Compound, Symmetry, System, Method, Remark, Result
c-In2O3, -, "carbon on the oxygen site neighboring carbon on the oxygen site (C_O–C_O), ground-state structure at each charge state q", DD-r2SCAN, not checked against measurements, "min eig(Pij), elastic dipole tensor, q = +2, EF − E_VBM = 0 (positive for expansion) 5.9 eV; elastic dipole tensor, middle principal component, q = +2, EF at VBM, positive if the defect expands the lattice 12.5 eV; elastic dipole tensor, max. principal value (q = +2, EF at VBM, > 0 for expansion) 17.7 eV"
methylated a-SiO2 (SiOCH model) with 2.8 Si-CH3 and 1.4 OH per nm², -, "bis(ethylcyclopentadienyl)ruthenium adsorbed on a full inhibitor layer of hexamethyldisilazane (bound by SiMe3(NHSiMe3) + H* → SiC3H9* + SiC3H11N; 0.7 per nm²), 1.45 nm² supercell", transition-state theory on rev-vdW-DF2//r2SCAN+rVV10, not checked against measurements; one patch of a glass that a learned potential made; the slab may have a lower form; with estimated vibrations, decadic logarithm of the molecular desorption rate constant in s⁻¹ at 150 °C 11.9
single Cr atom on freestanding 1H-phase WS2 monolayer with two S vacancies on opposite faces at nearest sites, -, -, r2SCAN+rVV10, this method missed its lab check, "−ΔE_ads at the most stable site, relative to the free atom 2.41 eV; energy at the penetration transition state, referenced to the free atom 1.30 eV; adsorption energy at the most stable site relative to bulk Cr, negative if more stable than the bulk 1.34 eV; formation energy of the pass-through transition state, referenced to bulk Cr 5.05 eV; ΔE_min (ref. adatom on pristine sheet) -1.37 eV; energy at the through-sheet saddle point with respect to an adatom on the defect-free sheet 2.34 eV"
4H-SiC, P63mc, "interstitial F next to interstitial F, 4H polytype, charge -1, spin 1/2, about Cs symmetry, nucleus: Si with 4 C at 1.85 to 1.89 Å, 4.41 Å from the atom with the most spin", DFT-HSE06, this charge is never the stable one; the isotropic part lacks core polarization, isotropic part of the ²⁹Si hyperfine tensor -7.93 MHz; anisotropic HF interaction constant b for ²⁹Si (defined by A∥ = a + 2b) -1.13 MHz
"HNMe2 adsorbed on hydroxylated β-Ga2O3(010), with 5.8 terminal OH and 5.8 bridging OH per nm²", -, "coverage 0.73 per nm², intact", rev-vdW-DF2//r2SCAN+rVV10, not checked against measurements, adsorption energy (negative if bound) -1.10 eV
orthorhombic La-Sn compound LaSn2, Cmmm, "r2SCAN cell and atomic positions, with b > c > a", DFT-PBEsol, -, "product of bulk resistivity and electron mean free path for current along a, with constant mean free path 14.5 ×10⁻¹⁶ Ω m²; b-axis ρ₀λ figure of merit in the constant-mean-free-path approximation 28.6 ×10⁻¹⁶ Ω m²; (ρ₀λ)_c, constant mean free path 18.2 ×10⁻¹⁶ Ω m²; ρλ product (constant mean free path, from the direction-averaged conductivity) 18.8 ×10⁻¹⁶ Ω m²"
amorphous Ta2O5 with 4.7 OH per 100 Å² of surface, -, "MoCl5 adsorbed on a full inhibitor layer of acetylacetone (enol) (bound by Hacac + OH* → C5H7O2* + H2O; 3.1 per nm²), less one molecule per cell,, A = 1.27 nm², P = 10 Pa", transition-state theory on r2SCAN+rVV10, not checked against measurements; one patch of a glass that a learned potential made; the slab has a lower form; with estimated vibrations, "log10(θ) at adsorption-desorption equilibrium for the intact molecule, 400 °C, reactions ignored -2.7"
orthorhombic HfSi (hafnium silicide), Pnma, "(210) surface plane, outer planes as cut: Si2/Si2/Hf2/Hf2 at depths of 0.0/1.7/1.9/2.4 Å, axes: 6.9 × 3.8 × 5.2 Å", r2SCAN+rVV10//rev-vdW-DF2, not checked against measurements, work function 5.1 eV
amorphous TiO2 with 4.1 OH per 100 Å² of surface, -, "reaction Ru(tmm)(CO)3 → Ru(tmm)(CO)2* + CO (Ru(tmm)(CO)3 = tricarbonyl(trimethylenemethane)ruthenium) at a full inhibitor layer of aniline (bound by aniline + OH* → C6H6N* + H2O; 2.7 per nm²), less one molecule per cell,, 1.46 nm² supercell", rev-vdW-DF2//r2SCAN+rVV10, not checked against measurements; one patch of a glass that a learned potential made, "energy change of reaction from isolated reactants to adsorbed products 0.25 eV; ΔE, separated reactants → separated products 0.57 eV"
single gas-phase pair of neutral Sb and Pb atoms, -, "head-on approach along the lowest potential curve found, at the stated c.m. energy", scalar-relativistic MP2, "not checked against measurements; lacks spin-orbit coupling, which matters here", distance of closest approach at 1 eV 2.095 Å; distance of closest approach at 3 eV 1.989 Å; distance of closest approach at 10 eV 1.803 Å; distance of closest approach at 30 eV 1.572 Å; distance of closest approach at 100 eV 1.293 Å
BH⁺ + F + 2e⁻ channel in electron ionization of gaseous BHF, -, -, r2SCAN-D4//ωB97X-D3(BJ), not checked against measurements, reaction threshold energy from thermochemistry at 0 K 16.17 eV
bare tungsten(110), -, "reaction C4H7O* + H2 → butanal + H* at a full inhibitor layer of butanal (bound by butanal → C4H7O* + ½ H2; 4.0 per nm²), A = 1.48 nm², P = 10 Pa", transition-state theory on rev-vdW-DF2//r2SCAN+rVV10, r2SCAN+rVV10 missed its lab check on layers' densities and losses; a lower path may exist; the loss may only thin the layer; the saddle may be that of another motion, "log10(r_net / s⁻¹) per site at 150 °C, competing reactions neglected -11.1; log10(r_net / s⁻¹) per site at 250 °C, competing reactions neglected -8.4; log10(r_net / s⁻¹) per site at 350 °C, competing reactions neglected -6.5; log10(r_net / s⁻¹) per site at 450 °C, competing reactions neglected -5.2"
non-crystalline In-Ga oxide of metal composition In:Ga = 2:1, -, "O atom (bonded to 3 In at 2.02 to 2.14 Å), quenched, defect-free, sample ID 1", DFT-r2SCAN, such values missed their lab check; a learned potential made the glass, nuclear quadrupole coupling constant C_Q of ¹⁷O 3.32 MHz; η (EFG) 0.22
"reaction CH3CNHCH3(a) → CH3CNHCH2(a) + H(a) on δ-Ni2Si(100), Ni termination, b < a < c axis convention", -, -, optB88-vdW//rev-vdW-DF2, the same calculation in rev-vdW-DF2 missed its lab check, barrier height from the adsorbed reactant to the transition state 0.81 eV
the gas-phase dissociative ionization e⁻ + FeI(CO)3 → Fe(CO)3 + I⁺ + 2 e⁻, -, -, r2SCAN-D4//ωB97X-D3(BJ), "not checked against measurements; includes a large, rough spin-orbit shift; a ground state's spin is unsure", reaction threshold energy from thermochemistry at 0 K 12.82 eV
"(La, Sc)-codoped Pbcn HfO2 with 3.12% La and 3.12% Sc on the cation sublattice and 1.56% compensating vacancies on the O sublattice", -, "zero pressure, one Hf30LaScO63 SQS", DFT-PBEsol, not checked against measurements, total energy relative to the ferroelectric orthorhombic phase (Pca21) 70.8 meV per formula unit